DFT results

[r2SCAN] V2Re (space group P-3m1), (12-32) surface: E_surf = 3.56 J/m^2
[r2SCAN] NaPtRhO4 (space group Pnma): magnetization M = 0.00 μB per atom
[r2SCAN] LiTa6Nb12C15S6 (space group #157): mean surface energy of the equilibrium morphology = 0.63 J/m^2, percentage of total facet area from the dominant form in the equilibrium morphology = 78 %, degree of flatness of the equilibrium particle shape = 6.94, elongation of the crystal's equilibrium form = 1, sphericity Ψ of the equilibrium particle shape = 0.53, E_f of a 5 nm nanoparticle = -0.729 eV/atom
[HSE06] ordered In0.5Al0.5Te (space group #15): calculated minimum vertical gap between the valence and conduction bands = 0.74 eV, calculated electronic band gap Eg with SOC included = 0.64 eV
[LDA] Ce4NiSb4 (space group #121): mean atomic volume = 27.1 Å³ per atom
[r2SCAN+rVV10] K2Sr14Ge3Te9 (space group #1): formation enthalpy = -1.46 eV/atom
[r2SCAN] Hf2In2N (space group P-6m2): bulk modulus = 112 GPa
[r2SCAN+rVV10] NiRhBi4 (space group #14): mean atomic volume = 24.1 Å³ per atom